Simulation summary

According to PBE0@PBE, MgZn4CdO6 (C2) has a calculated lowest direct bandgap of 3.154 eV.